crystal & symmetry & theory & remark & hole eff. mass (directional harmonic avg.) [m₀] \\
\hline
Ba2AlNbO6 & #225 & SOGGA & doubtful & 1.185 \\